Calculated properties

DFT-r2SCAN run on Ba2Au6AgZn (C2/m) finished: DOS near E_F (about ±0.2 eV) = 0.326 states/eV per atom
DFT-r2SCAN run on Y3AgCu2 (P4/mmm), (110) surface plane, 7.4 Å thick film finished: DOS near E_F (about ±0.2 eV) = 0.832 states/eV per atom